Compound & Space group & Case & Functional & Result \\
\hline
InSbSeTe2 & Imm2 & in the unit cell of BiSbSeTe2 & DFT-PBE & mean distance to the nearest neighbour 3.079 Å; mean distance from the In site to its 6 nearest neighbours 3.170 Å \\
Sn2Zn2Au & Ccc2 & - & DFT-PBE & formation energy 0.00 eV/atom \\
MoTaSe2Te2 & P-6m2 & - & rev-vdW-DF2 & density 8.101 g/cm³; mean distance to the nearest neighbour 2.669 Å; lattice constant a 3.484 Å; lattice constant c 13.45 Å; mean distance from the Ta site to its 6 nearest neighbours 2.615 Å \\
Sn2LaSrO6 & R32 & - & SevenNet-l3i5 (machine-learned potential) & volume 14.5 Å³/atom \\